optB88-vdW on rev-vdW-DF2 geometries run on bare Co(0001), ordered monolayer of the phosphonic acid C6H7O3P (R-PO(OH)2 → RPO3* + H2, R = phenyl), 4.76 molecules per nm², 2 per cell (remark: this kind of calculation missed its lab check; such changes were mostly too negative; noisy by about 0.05 eV) finished: work-function modification Δϕ due to the coating = -1.83 eV
r2SCAN+rVV10 on rev-vdW-DF2 geometries run on clean (101) facet of anatase-phase TiO2, ordered monolayer of the carboxylic acid C9H18O2 (R-COOH → RCOO* + H*, R = octyl, H* on a surface anion), 3.45 molecules per square nanometre, with 2 in the computational cell (remark: this kind of calculation missed its lab check; such changes were mostly too negative; protons moved, so the layer isn't quite the equation's product) finished: ΔΦ (vacuum level shift, no band bending) = -1.51 eV